We ran r²SCAN ΔSCF on r²SCAN+rVV10 geometries on an N atom (bonded to 2 H and C, and to Ir of the surface) of intact adsorbed tBuNH2 on pristine Ir(111) (coverage 0.98 per nm²) (remark: its lab check passed, but had no case like this) and found that its core-level N 1s binding energy (from the Fermi level, calibrated to one measured line) is 399.52 eV.

We ran PBEsol ΔSCF on r²SCAN+rVV10 geometries on an N atom (in C2H6N; bonded to 2 C, and to Ta of the surface) of reacted Sn(NMe2)4 (split into C6H18N3Sn (on Ta) and C2H6N (on Ta)) on distorted cubic TaN(100) without adsorbates (coverage 0.65 per nm²) (remark: its lab check passed, but had no case like this; the thin slab distorts; the surface is metastable, as it has a lower form; the slab is probably too thin, so it may be 0.4 eV off; other products may be lower) and found that its core-level N 1s binding energy (from the Fermi level, calibrated to one measured line) is 398.34 eV and its core-level N 1s binding-energy shift (relative to the substrate's own line) is -0.29 eV.

When an N atom (bonded to 2 C and Zr; one of 2 alike) of intact adsorbed Zr(NMe2)4 on pristine NiSi(010) in the Pnma setting with b as the smallest lattice parameter (coverage 0.44 per nm²) is calculated with r²SCAN ΔSCF on r²SCAN+rVV10 geometries (remark: its lab check passed, but had no case like this; the thin slab distorts; the surface is metastable, as it has a lower form; partly dissociated, with a bond stretched by over 18%), the core-level N 1s binding energy (from the Fermi level, calibrated to one measured line) is 397.98 eV.

We ran RPBE ΔSCF on r²SCAN+rVV10 geometries on an N atom (in C2H6N; bonded to 2 C, and to 2 W of the surface; one of 2 alike) of the adsorbed product of the step Ti(NMe2)3* → Ti(NMe2)2* + NMe2* (earlier: Ti(NMe2)4 dissociates at its bond to NMe2) on pristine W(110) (coverage 0.88 per nm²) (remark: its lab check passed, but had no case like this; the product may have lower forms) and found that its core-level N 1s binding energy (from the Fermi level, calibrated to one measured line) is 398.62 eV.